Calculated properties

- hexagonal MgTiHg$_{6}$ (P-6m2, #187): DFT-PBE DOS near E$_{F}$ (about ±0.2 eV) 0.660 states/eV per atom
- hexagonal ordered W$_{0.5}$Mo$_{0.5}$S$_{2}$ (P-6m2, #187), biaxially strained by +1.5% in the (0001) plane: PBE+D3(BJ) electron effective mass 0.65 m_e
- tetragonal VAl (P4/mmm, #123): MACE-MPA-0 (machine-learned potential) mean atomic volume 14.3 Å^3/atom
- alpha-BeCl2 (Ibam), +2% biaxial strain in the (100) plane, other dimensions held: r2SCAN+D3(BJ) (remark: without LO-TO splitting) highest phonon wavenumber at q = 0 (without LO–TO splitting) 682 cm^-1
- β1-Cu$_{3}$Al: WC DOS near E$_{F}$ (about ±0.2 eV) 0.277 states/eV per atom, mean Fermi velocity ⟨v$_{F}$⟩ 11.60 10⁵ m/s
- orthorhombic CuTlF$_{4}$ (Cmmm, #65), under an applied pressure of 1 GPa: DFT-PBEsol DOS near E$_{F}$ (about ±0.2 eV) 0.477 states/eV per atom, DOS spin polarization near E$_{F}$ -72.61 %, maximum spin magnetic moment on a single atom 0.368 μ_B
- monoclinic ordered Sc$_{0.6}$In$_{0.2}$Ga$_{0.2}$N (Cm, #8), biaxially strained by -2.4% in the (001) plane: DFT-PBEsol mean atomic volume 10.9 Å^3/atom
- WTiSi4 (C2/m): BLYP DOS near E$_{F}$ (about ±0.2 eV) 0.359 states/eV per atom